{"formula": "PtNi₁₂Sb₃", "sg": "P4/mmm", "xc": "r²SCAN", "DOS near E_F (about ±0.4 eV) [states/eV per atom]": 1.127}
{"formula": "V8W5", "sg": "R-3m", "case": "neutral V vacancy (14-fold site), 52-atom cell", "xc": "PBEsol", "DOS near E_F (about ±0.4 eV) [states/eV per atom]": 0.911}
{"formula": "Sc₃P₂Bi", "sg": "P6₃/mmc", "case": "scandium-site hafnium (3-fold site), on 1 of 18 sublattice sites", "xc": "vdW-DF3-opt1", "DOS near E_F (about ±0.4 eV) [states/eV per atom]": 0.406}
{"formula": "FeCo₂Ga", "sg": "Fm3̄m", "case": "cobalt-site cadmium, on 1 of 16 sublattice sites", "xc": "r²SCAN", "DOS near E_F (about ±0.4 eV) [states/eV per atom]": 0.333, "electron spin polarization in an energy window around E_F [%]": 0.51, "total spin magnetic moment of the cell [μ_B]": 43.06, "maximum atom-resolved spin moment [μ_B]": 3.032}
{"formula": "Ba₂In₅Al₂Ga", "sg": "P4̄m2", "xc": "TM", "DOS near E_F (about ±0.4 eV) [states/eV per atom]": 0.305}
{"formula": "Ir13AuRh2", "sg": "C2", "case": "far pair", "xc": "HSEsol", "DOS near E_F (about ±0.4 eV) [states/eV per atom]": 0.687}
{"formula": "plutonium(III) hydride (PuH₃)", "sg": "P6₃/mmc", "case": "hydrogen-site carbon (9-fold site), doped with 16.7% carbon", "xc": "LDA (VWN)", "remark": "not the ground state", "DOS near E_F (about ±0.4 eV) [states/eV per atom]": 1.225, "electron spin polarization in an energy window around E_F [%]": 90.68, "total spin magnetic moment of the cell [μ_B]": 8.864, "maximum atom-resolved spin moment [μ_B]": 4.272}
{"formula": "Zr₂VSi₂", "sg": "P4/mbm", "xc": "r²SCAN", "DOS near E_F (about ±0.4 eV) [states/eV per atom]": 0.623}